orthorhombic PdCuGaO$_{4}$ (Imma, No. 74), neutral gallium antisite on the copper site ($\mathrm{Ga_{Cu}}$), calculated in a cell of 28 atoms / HSE06 hybrid DFT (remark: doubtful: the moment doesn't fit the electron count, so bands are partly filled on this k-mesh) / calculated energy gap between occupied and unoccupied states 0.000 eV / net μ$_{spin}$ per cell 1 μB / maximum atom-resolved spin moment 0.567 μB
trigonal RbGeVCl$_{6}$ (P312, No. 149), neutral chlorine interstitial ($\mathrm{Cl_{i}}$), calculated in a cell of 27 atoms / HSEsol / calculated energy gap between occupied and unoccupied states 0.750 eV / net μ$_{spin}$ per cell 5 μB / maximum atom-resolved spin moment 1.754 μB
cubic Ra$_{2}$IrNiO$_{6}$ (Fm$\bar{3}$m, No. 225), gold replacing nickel ($\mathrm{Au_{Ni}}$), 1 in every 4 substituted / HSE06 hybrid DFT (remark: doubtful: the moment doesn't fit the electron count, so bands are partly filled on this k-mesh) / calculated energy gap between occupied and unoccupied states 0.000 eV / net μ$_{spin}$ per cell 12.25 μB / maximum atom-resolved spin moment 1.774 μB
wolframite-type GaTaO$_{4}$, rhenium replacing tantalum ($\mathrm{Re_{Ta}}$), 1 in every 4 substituted / r2SCANh / calculated energy gap between occupied and unoccupied states 1.545 eV / net μ$_{spin}$ per cell 2 μB / maximum atom-resolved spin moment 1.050 μB
tetragonal Cs$_{2}$PbCl$_{2}$At$_{2}$ (I4/mmm, No. 139), neutral chlorine monovacancy ($\mathrm{V_{Cl}}$), calculated in a cell of 35 atoms / DD-RSH-CAM / calculated energy gap between occupied and unoccupied states 1.756 eV / net μ$_{spin}$ per cell 1 μB / maximum atom-resolved spin moment 0.141 μB
orthorhombic NaAgN$_{2}$O$_{4}$ (Fdd2, No. 43), neutral nitrogen monovacancy ($\mathrm{V_{N}}$) (site 2 of 2), calculated in a cell of 32 atoms / DFT (PBEsol) / calculated energy gap between occupied and unoccupied states 0.379 eV
tetragonal Cs$_{2}$Sr$_{2}$AsBi (P4mm, No. 99), neutral arsenic monovacancy ($\mathrm{V_{As}}$), calculated in a cell of 24 atoms / HSE06 hybrid DFT / calculated energy gap between occupied and unoccupied states 0.221 eV / net μ$_{spin}$ per cell 1 μB / maximum atom-resolved spin moment 0.051 μB
rhombohedral In$_{4}$GaAl$_{2}$As$_{7}$ (R3m, No. 160), neutral arsenic monovacancy ($\mathrm{V_{As}}$) (site 2 of 7), calculated in a cell of 42 atoms / r2SCAN meta-GGA / calculated energy gap between occupied and unoccupied states 0.000 eV
monoclinic KPO$_{2}$H$_{2}$ (C2/c, No. 15), neutral hydrogen monovacancy ($\mathrm{V_{H}}$), calculated in a cell of 24 atoms / r2SCAN+D3(BJ)-ATM / calculated energy gap between occupied and unoccupied states 1.996 eV
alpha-KTe, rubidium-for-potassium substitution (site 1 of 2), 1/18 substitution / DFT-LDA / calculated energy gap between occupied and unoccupied states 0.072 eV
monoclinic ReO$_{2}$F$_{3}$ (P2$_{1}$/c, No. 14), tungsten replacing rhenium ($\mathrm{W_{Re}}$), 1 in every 8 substituted / r2SCANh / calculated energy gap between occupied and unoccupied states 2.963 eV / net μ$_{spin}$ per cell 1 μB / maximum atom-resolved spin moment 0.721 μB
monoclinic Ga$_{6}$P$_{3}$As$_{2}$Sb (Pm, No. 6), neutral gallium monovacancy ($\mathrm{V_{Ga}}$) (site 1 of 6), calculated in a cell of 24 atoms / r2SCAN+D3(BJ) / calculated energy gap between occupied and unoccupied states 0.000 eV
hexagonal SnW$_{2}$MoS$_{8}$ (P$\bar{6}$m2, No. 187), niobium replacing molybdenum ($\mathrm{Nb_{Mo}}$), 1 in every 4 substituted / HSE06+D3(BJ) / calculated energy gap between occupied and unoccupied states 0.000 eV
Cd2Zn6S5Te3 (P3m1), Al substituting for Zn (site 5 of 6), 1 in 18 / HSE06 hybrid DFT / calculated energy gap between occupied and unoccupied states 0.000 eV
monoclinic MgMnBi$_{2}$S$_{4}$Cl$_{2}$ (C2/m, No. 12), neutral chlorine interstitial ($\mathrm{Cl_{i}}$), calculated in a cell of 30 atoms / DFT (PBEsol) (remark: not the ground state) / calculated energy gap between occupied and unoccupied states 0.000 eV
hexagonal WSi2 (P6222), Au substituting for Si, 1 in 18 / HSE06 hybrid DFT / calculated energy gap between occupied and unoccupied states 0.000 eV
orthorhombic MgZnHfO$_{4}$ (Imma, No. 74), phosphorus replacing oxygen ($\mathrm{P_{O}}$) (next to 2 Hf, 1 Mg and 1 Zn), 1 in every 16 substituted / HSE06 hybrid DFT / calculated energy gap between occupied and unoccupied states 1.341 eV / net μ$_{spin}$ per cell 1 μB / maximum atom-resolved spin moment 0.345 μB
tetragonal SrCu$_{2}$O$_{2}$ (I4$_{1}$/amd, No. 141), niobium replacing strontium ($\mathrm{Nb_{Sr}}$), 1 in every 6 substituted / N12 / calculated energy gap between occupied and unoccupied states 0.000 eV
orthorhombic Li$_{2}$FeSiO$_{4}$ (Pmn2$_{1}$, No. 31), antimony replacing iron ($\mathrm{Sb_{Fe}}$), 1 in every 4 substituted / HSE06 hybrid DFT (remark: doubtful: the cell's symmetry or starting geometry may have kept it from a lower structure) / calculated energy gap between occupied and unoccupied states 0.000 eV
orthorhombic Ca$_{3}$C$_{3}$Cl$_{2}$ (Cmcm, No. 63), scandium replacing calcium ($\mathrm{Sc_{Ca}}$) (8-fold site), 1 in every 12 substituted / GW (G0W0@r2SCAN) / calculated energy gap between occupied and unoccupied states 1.247 eV
monoclinic Ta$_{2}$RuSi$_{2}$ (C2/m, No. 12), arsenic replacing silicon ($\mathrm{As_{Si}}$), 1 in every 12 substituted / DFT (PBEsol) / calculated energy gap between occupied and unoccupied states 0.000 eV
tetragonal In$_{2}$Ga$_{3}$AlSb$_{6}$ (P$\bar{4}$m2, No. 115), thallium replacing indium ($\mathrm{Tl_{In}}$), doped with 25% thallium / r2SCAN meta-GGA / calculated energy gap between occupied and unoccupied states 0.155 eV
RbSn2Cl5 (I4/mcm), Ga substituting for Sn, 25% Ga / r2SCANh / calculated energy gap between occupied and unoccupied states 1.939 eV / net μ$_{spin}$ per cell 1 μB / maximum atom-resolved spin moment 0.407 μB
orthorhombic BaInSb (Pnma, No. 62) / r2SCAN meta-GGA / calculated energy gap between occupied and unoccupied states 0.000 eV